Simulation summary

1. orthorhombic Ir1 Ta1 (No. 51): HSE (remark: not checked against measurements; the lattice has imaginary phonons at 295 K in one or more functionals) resistivity–mean free path product for transport along a, constant-λ approximation 12.6 ×10⁻¹⁶ Ω m², b-axis ρ₀λ figure of merit in the constant-mean-free-path approximation 6.57 ×10⁻¹⁶ Ω m², ρ₀λ product along c (constant mean free path approximation) 10.2 ×10⁻¹⁶ Ω m², direction-averaged ρ₀λ product (constant mean free path approximation) 9.08 ×10⁻¹⁶ Ω m²